Simulation summary

With harmonic transition-state theory on rev-vdW-DF2, we obtain for the reaction SiCl3OC(CH3)(CHC(CH3)(O))* → SiCl2OC(CH3)(CHC(CH3)(O))* + Cl* on Si-terminated MnP-type RhSi(011) (axes b < a < c) (remark: this method missed its lab check on barriers) a 300 °C reverse rate constant per site at unit coverages, log10(k/s⁻¹) of -6.8 and a log10 of the reaction probability per gas-surface collision at 300 °C of 0.0.

With r2SCAN+rVV10, we obtain for the reaction ZrCl3* + F* → Zr vacancy + ZrFCl3(g) at a top Zr atom (originally bonded to 6 F) on ZrF4 (amorphous) (1.39 nm² cell) (remark: not checked against measurements; a state may be metastable; one site of one small amorphous model) a ΔE_des of the etch product of 1.96 eV.

With HSE06 on r2SCAN+rVV10 geometries, we obtain for a free-standing (100) film of 6 cation layers cut from antipolar orthorhombic (Pbca) ZrO2 (indexed on a 10.1 × 5.3 × 5.1 Å cell, 2×1 cell, bare) (remark: not checked against measurements; the k-mesh can miss a band edge) an Eea relative to the bulk conduction-band edge (mean of both sides) of 3.51 eV.

With ωB97M-V//ωB97X-D3(BJ), we obtain for the unimolecular decomposition of CrO⁻ to Cr and O⁻ in vacuum (remark: not checked against measurements; unsure, as CCSD(T) disagrees; a ground state's spin is unsure) a ΔE of dissociation at 0 K of 3.91 eV.

With r2SCAN+rVV10, we obtain for the etch step (*O)3Hf(OH) + HF(g) → (*O)3HfF + H2O(g) (HF replacing OH; Hf in place of the reacting Si atom) on hydroxylated α-cristobalite SiO2(101) (4.9 OH/nm², single silanols) (1.63 nm² cell) (remark: this method missed its lab check on barriers; a barrierless path may exist; a higher saddle may lie on the way; the saddle covers only a later part of the step) an activation energy relative to the start of the reaction path of 0.47 eV, a barrier height relative to the separated reactants of -1.17 eV and an effective barrier (largest energy rise from an earlier to a later state along the pathway, including desorption) of 1.16 eV.

Calculations on gaseous Mo(O)Me⁻ (triplet, anion of: methyloxomolybdenum) with B2GP-PLYP-D3(BJ)//ωB97X-D3(BJ) (remark: the singlet is spin-contaminated, so the true gap is probably about twice this; a ground state's spin is unsure; spin-contaminated) yield a triplet-to-singlet electronic energy change of 0.26 eV.

With r2SCAN + harmonic transition-state theory, we obtain for regular O atom near the a-HfO2/a-InGa3Zn2O8 interface (4.0 Å into the amorphous InGa3Zn2O8 from interface 2, total charge +1, reaction: O-H → H on another O, sought towards the channel's middle) (remark: one path at one site in one model; may include a change elsewhere in the stack; the products have a lower arrangement; only H's modes are counted, with one too many at the saddle; no tunnelling; not checked against measurements) a reverse-rate isotope ratio, H over D, at T = 125 °C of 1.4 and a reverse-rate isotope ratio, H over D, at T = 400 °C of 1.2.

Calculations on the reaction HfCp(NMe2)3 → Hf(NMe2)3* + C5H5* (HfCp(NMe2)3 = (cyclopentadienyl)tris(dimethylamido)hafnium) on Ru(0001) slab carrying a complete H adlayer in the fcc hollows (1.01 nm² cell) with rev-vdW-DF2//r2SCAN+rVV10 (remark: r2SCAN+rVV10 missed its lab check on barriers; a lower, reacted state exists; crowded by its periodic images) yield an Ea from the adsorbed state of 1.86 eV.

With r2SCAN-D4//ωB97X-D3(BJ), we obtain for the gas-phase oxidative addition Rh(acac)(cod) + HI → RhH(acac)(cod)I (acac: acetylacetonate, cod: 1,5-cyclooctadiene) (remark: the same calculation in ωB97M-V missed its lab check on transition metals' reaction enthalpies) an enthalpy of reaction at 298 K of -46.8 kJ/mol.

With r2SCAN with HSE06 band edges + a hydrogenic model with r2SCAN's band mass, we obtain for Si on Cu's site in Cu2O (space group Pn-3m) (in the growth that favours it most, with chemical potentials relative to the elements of -5.92 eV for Si and 0 eV for Cu) (remark: not checked against measurements) a defect formation energy of the 0 charge state for EF at the valence band edge of 6.99 eV.

With r2SCAN-D4//ωB97X-D3(BJ), we obtain for the gas-phase dissociative ionization e⁻ + tBuOH → OtBu + H⁺ + 2 e⁻ (parent molecule: tert-butanol) a thermochemical threshold Eth(0 K) of 17.85 eV.

Calculations on N adsorbed on Cu(100) (1.7 N atoms/nm², most stable site) with rev-vdW-DF2 yield a largest atomic displacement in the host lattice of 0.13 angstrom and a deformation energy E_def of the host lattice of 0.12 eV.

With r2SCAN-D4//ωB97X-D3(BJ), we obtain for the gas-phase dissociative ionization e⁻ + Ir(MeCp)(C2H4)2 → Ir(MeCp)(C2H4)⁺ + C2H4 + 2 e⁻ (remark: not checked against measurements) a thermochemical threshold Eth(0 K) of 8.79 eV.

Calculations on SiI4 adsorbed on bare anatase TiO2(101) (coverage 0.86 per nm², intact) with RPBE-D3//r2SCAN+rVV10 (remark: not checked against measurements; at best metastable, as a reacted form is lower in r2SCAN+rVV10) yield an Ead (negative values indicate attraction to the surface) of -0.65 eV.

With HSE06 on r2SCAN geometries, we obtain for an In atom (bonded to 5 O at 2.05 to 2.38 Å) in amorphous multicomponent oxide with In, Ga and Zn cations in a mole ratio of 2:1:1 (defect-free, quenched sample 2) (remark: such values missed their lab check, which had only other elements; a learned potential made the glass) a nuclear quadrupole interaction constant C_Q(¹¹⁵In) of 160 MHz.

Calculations on the reaction Ir(CH2CHCHCH2)Cp(g) + 2 HCHO(g) → Ir(s) + 9/2 C2H2(g) + 2 CO(g) + 3 H2(g) with ωB97M-V with measured sublimation enthalpies (remark: this method missed its lab check) yield a ΔH_rxn(298 K) of 8.30 eV.